formula; symmetry; method; result
CsRb₂CrH₆; Fm3̄m; r2SCAN shifted to the HSE06 gap; "n(0) 1.71; electronic contribution to the dielectric constant 2.91; refractive index n (λ = 589 nm) 1.74; Abbe's number 29; direct absorption edge (α = 1 μm⁻¹) 4.64 eV; computed absorption onset relative to the band gap 0.25 eV"
Fr₂NpO₃; Cmc2₁; r2SCAN+rVV10 shifted to the HSE06 gap; "n(0) 1.96; electronic contribution to the dielectric constant 3.85; refractive index n (λ = 589 nm) 2.06; zero-frequency electronic birefringence Δn(0) 0.175; birefringence Δn at 589 nm 0.323; direct absorption edge (α = 1 μm⁻¹) 2.51 eV"
BaZnMnTe3; Cmcm; r2SCAN+rVV10 shifted to the HSE06 gap; "n(0) 2.80; electronic contribution to the dielectric constant 7.84; refractive index n (λ = 589 nm) 3.13; zero-frequency electronic birefringence Δn(0) 0.110; birefringence Δn at 589 nm 0.185; direct absorption edge (α = 1 μm⁻¹) 2.33 eV"
NaBi₃O₄Br₂; Amm2; r2SCAN shifted to the HSE06 gap; "n(0) 2.21; electronic contribution to the dielectric constant 4.88; refractive index n (λ = 589 nm) 2.29; zero-frequency electronic birefringence Δn(0) 0.130; birefringence Δn at 589 nm 0.147; Abbe's number 20"
CuCoS₂; P2₁/m; r2SCAN shifted to the HSE06 gap; "n(0) 3.32; electronic contribution to the dielectric constant 11.0; refractive index n (λ = 589 nm) 4.55; zero-frequency electronic birefringence Δn(0) 0.074; birefringence Δn at 589 nm 0.506; direct absorption edge (α = 1 μm⁻¹) 2.06 eV"
K₃Nd₂ErO₆; C2/m; r2SCAN shifted to the HSE06 gap; "n(0) 1.83; electronic contribution to the dielectric constant 3.34; refractive index n (λ = 589 nm) 1.86; zero-frequency electronic birefringence Δn(0) 0.085; birefringence Δn at 589 nm 0.092; Abbe's number 38"
CsPbIBr2; P4/mbm; r2SCAN shifted to the HSE06 gap with spin–orbit coupling; "n(0) 2.24; electronic contribution to the dielectric constant 5.03; refractive index n (λ = 589 nm) 2.53; zero-frequency electronic birefringence Δn(0) 0.333; birefringence Δn at 589 nm 0.647; direct absorption edge (α = 1 μm⁻¹) 1.35 eV"
Ge₂O₃(SO₄); Pmn2₁; r2SCAN+rVV10 shifted to the HSE06 gap; "n(0) 1.62; electronic contribution to the dielectric constant 2.62; refractive index n (λ = 589 nm) 1.64; zero-frequency electronic birefringence Δn(0) 0.027; birefringence Δn at 589 nm 0.027; Abbe's number 60"
Fr₃Mg₂F₇; I4/mmm; r2SCAN shifted to the HSE06 gap; "n(0) 1.59; electronic contribution to the dielectric constant 2.52; refractive index n (λ = 589 nm) 1.60; zero-frequency electronic birefringence Δn(0) 0.001; birefringence Δn at 589 nm 0.001; Abbe's number 80"
La₂NiIrO₆; P2₁/c; r2SCAN+U shifted to the HSE06 gap; "n(0) 2.52; electronic contribution to the dielectric constant 6.33; refractive index n (λ = 589 nm) 1.85; zero-frequency electronic birefringence Δn(0) 0.135; birefringence Δn at 589 nm 0.192; direct absorption edge (α = 1 μm⁻¹) 1.43 eV"
InGaO₃ II; -; r2SCAN shifted to the HSE06 gap; "n(0) 1.94; electronic contribution to the dielectric constant 3.76; refractive index n (λ = 589 nm) 1.98; zero-frequency electronic birefringence Δn(0) 0.022; birefringence Δn at 589 nm 0.013; Abbe's number 30"
CrSn₃Br₂Cl₆; C2/m; r2SCAN+U+rVV10 shifted to the HSE06 gap; "n(0) 2.12; electronic contribution to the dielectric constant 4.50; refractive index n (λ = 589 nm) 2.24; zero-frequency electronic birefringence Δn(0) 0.123; birefringence Δn at 589 nm 0.148; direct absorption edge (α = 1 μm⁻¹) 2.45 eV"
ScCoH₃; Cmcm; r2SCAN shifted to the HSE06 gap; "n(0) 3.98; electronic contribution to the dielectric constant 15.9; refractive index n (λ = 589 nm) 4.95; zero-frequency electronic birefringence Δn(0) 0.788; birefringence Δn at 589 nm 1.426; direct absorption edge (α = 1 μm⁻¹) 0.95 eV"
Zn₃Ni₄Sb₂O₁₂; C2/c; r2SCAN+U shifted to the HSE06 gap; "n(0) 1.98; electronic contribution to the dielectric constant 3.91; refractive index n (λ = 589 nm) 2.03; zero-frequency electronic birefringence Δn(0) 0.038; birefringence Δn at 589 nm 0.042; direct absorption edge (α = 1 μm⁻¹) 3.30 eV"
C₁₄H₁₆N₁₀O₈S₂; P1̄; r2SCAN+rVV10 shifted to the HSE06 gap; "n(0) 1.77; electronic contribution to the dielectric constant 3.12; refractive index n (λ = 589 nm) 1.82; zero-frequency electronic birefringence Δn(0) 0.393; birefringence Δn at 589 nm 0.471; Abbe's number 15"
Np₂PON; P3m1; r2SCAN shifted to the HSE06 gap; "n(0) 3.63; electronic contribution to the dielectric constant 13.2; refractive index n (λ = 589 nm) 4.13; zero-frequency electronic birefringence Δn(0) 0.099; birefringence Δn at 589 nm 0.022; direct absorption edge (α = 1 μm⁻¹) 1.52 eV"
PbInS2Cl; P21/m; r2SCAN+rVV10 shifted to the HSE06 gap; "n(0) 2.46; electronic contribution to the dielectric constant 6.06; refractive index n (λ = 589 nm) 2.64; zero-frequency electronic birefringence Δn(0) 0.247; birefringence Δn at 589 nm 0.336; direct absorption edge (α = 1 μm⁻¹) 3.09 eV"
Cs₂Sn₂ICl₅; Amm2; r2SCAN+rVV10 shifted to the HSE06 gap; "n(0) 2.18; electronic contribution to the dielectric constant 4.73; refractive index n (λ = 589 nm) 2.49; zero-frequency electronic birefringence Δn(0) 0.399; birefringence Δn at 589 nm 0.619; direct absorption edge (α = 1 μm⁻¹) 1.58 eV"
C6HCl6N; Pbcm; r2SCAN+rVV10 shifted to the HSE06 gap; "n(0) 1.83; electronic contribution to the dielectric constant 3.37; refractive index n (λ = 589 nm) 1.88; zero-frequency electronic birefringence Δn(0) 0.328; birefringence Δn at 589 nm 0.373; Abbe's number 24"
Rb₂PtAuO₄; Amm2; r2SCAN shifted to the HSE06 gap; "n(0) 2.11; electronic contribution to the dielectric constant 4.44; zero-frequency electronic birefringence Δn(0) 0.987; birefringence Δn at 589 nm 1.993; direct absorption edge (α = 1 μm⁻¹) 1.75 eV; computed absorption onset relative to the band gap 0.05 eV"
Tl₄Mn₃Cl₁₀; I4/mmm; r2SCAN+U+rVV10 shifted to the HSE06 gap; "n(0) 1.97; electronic contribution to the dielectric constant 3.89; refractive index n (λ = 589 nm) 2.02; zero-frequency electronic birefringence Δn(0) 0.016; birefringence Δn at 589 nm 0.018; Abbe's number 27"
Sr₃V₂O₆; P1̄; r2SCAN+U shifted to the HSE06 gap; "n(0) 2.04; electronic contribution to the dielectric constant 4.17; refractive index n (λ = 589 nm) 2.13; zero-frequency electronic birefringence Δn(0) 0.239; birefringence Δn at 589 nm 0.360; direct absorption edge (α = 1 μm⁻¹) 2.62 eV"
CaMn(SO₄)₂; C2/m; r2SCAN+U shifted to the HSE06 gap; "n(0) 1.62; electronic contribution to the dielectric constant 2.63; refractive index n (λ = 589 nm) 1.63; zero-frequency electronic birefringence Δn(0) 0.024; birefringence Δn at 589 nm 0.024; Abbe's number 73"
Cs₂GaH₃P₄O₁₄; P2₁/c; r2SCAN shifted to the HSE06 gap; "n(0) 1.56; electronic contribution to the dielectric constant 2.43; refractive index n (λ = 589 nm) 1.57; zero-frequency electronic birefringence Δn(0) 0.020; birefringence Δn at 589 nm 0.020; Abbe's number 81"